DFT results

formula	system	theory	remark	raw formation energy of an added N atom with respect to N2 at 0 K [eV]
TiN/Al0.67Sc0.33N/TiN stack in short circuit ((0001)-oriented wurtzite film, Ti-terminated (111) electrodes)	8 cation planes thick, ordered alloy with zigzag chains of the rarer cation, rock-salt TiN strained to fit the film, abrupt single-domain model, polarized from bottom to top, with one added N atom in the layer of cation plane 3 from the bottom, one per 55 Å², neutral cell	LDA on r2SCAN+rVV10 geometries	not checked against measurements; the electrode is strained by up to 5.6%	1.50